compound	system	method	remark	line energy of a shear domain wall in the Frenkel-Kontorova model [eV/nm]	formation energy of a tensile domain wall within the FK model [eV/nm]	tensile domain wall width (Frenkel-Kontorova model) [nm]
parallel bilayer MoSi2N4, AbBcBbA BcCaCcB → AbBcBbA CaAbAaC sliding	biaxially strained by +2%, stacking written from the bottom layer up, anion sites capitalized	LDA	not checked against measurements	1.531	2.529	11.73
a bilayer of GaSe-type GaInTe2 (Te-In-Ga-Te from the bottom) on GaSe-type GaInTe2 (Te-Ga-In-Te from the bottom) sliding from AbbA BccB to AbbA CaaC stacking	sites lettered from the bottom, anions in capitals	rev-vdW-DF2	not checked against measurements; sensitive to the choice of valence shells	0.658	1.064	5.72